DFT results

Compound & Space group & Case & Method & Remark & Energy relative to the I4/mmm ordering [meV per atom] \\
\hline
Li3UO4 & Cmmm & - & r2SCAN & doubtful: it includes the strain energy of another functional's geometry & 70.78 \\
Sn2CdS3 & I4/mmm & ordered I4mm structure & MACE-MPA-0 (machine-learned potential) & - & 0.000 \\
Ti6MoCu & Cmmm & - & LDA & doubtful: it includes the strain energy of another functional's geometry & -1.304 \\
Sc4SbTe3 & Pmmm & - & MACE-MPA-0 (machine-learned potential) & - & -1.748 \\
FeIr2Al4 & P42/mmc & - & SCAN & doubtful: it includes the strain energy of another functional's geometry & 5.182 \\
Ca4BiTe2Br & Cccm & - & HSE06 & - & 18.59 \\
Cs3H2F & Cmcm & - & LDA & doubtful: it includes the strain energy of another functional's geometry & -2.472 \\
Pb2CdSnTe4 & Cccm & - & HSE06 & doubtful: it includes the strain energy of another functional's geometry & -11.03 \\
Y10CdAg & Cmmm & - & BEEF-vdW & doubtful: it includes the strain energy of another functional's geometry & -0.298 \\
Ti2TaMo5 & P4/mmm & - & LDA & doubtful: it includes the strain energy of another functional's geometry & -2.230 \\
Ta6HfRu & Cmmm & - & MACE-MPA-0 (machine-learned potential) & - & -21.22 \\
PtRhNiAl3 & Pmmm & - & PET-OMAD-S (machine-learned potential) & - & 2.583 \\
Ti6MnCo & Cmmm & - & PET-MAD-S 1.6 (machine-learned potential) & - & -1.809 \\
Ir3CuZn4 & Cmmm & - & LDA & doubtful: it includes the strain energy of another functional's geometry & 1.793 \\
Nb6MoRu & Cmmm & - & vdW-DF-cx & doubtful: it includes the strain energy of another functional's geometry & 0.106 \\
Zr4PtIn2Ga & I4mm & - & HSE03 & doubtful: it includes the strain energy of another functional's geometry & -0.836 \\